{"compound": "cubic Y2O3", "space_group": "Ia-3", "system": "Al on Y's site next to a vacancy of O, charge -1, spin 1/2, on the Y site with 6 O at a mean 2.28 Å, about C1 symmetry, nucleus: Y with 5 O at 2.15 to 2.37 Å, 3.62 Å from the atom with the most spin", "method": "r2SCAN on HSE06 geometries", "remark": "hardly checked against measurements for such a metal; the orbital term is left out, and may be large; the isotropic part lacks core polarization", "⁸⁹Y Fermi contact coupling a_iso [MHz]": -25.4, "axial component b of the ⁸⁹Y hyperfine tensor (where A∥ = a + 2b) [MHz]": -3.30}